{"compound": "monoclinic ordered CaBr0.5Cl1.5", "space_group": "Pm, no. 6", "method": "MS2", "remark": "doubtful: it includes the strain energy of another functional's geometry", "energy of mixing from CaBr2 and CaCl2 in the Pnnm structure [meV/atom]": 2.788}